gaseous SiF3(OtBu)⁺, doublet, cation of: (tert-butoxy)trifluorosilane by ωB97X-D3(BJ) → Hirshfeld spin on the OC(CH3)3 fragment 0.98
gaseous Si(OMe)3(OtBu)⁺, doublet, cation of: (tert-butoxy)trimethoxysilane by ωB97X-D3(BJ) → Hirshfeld spin on the OC(CH3)3 fragment 0.95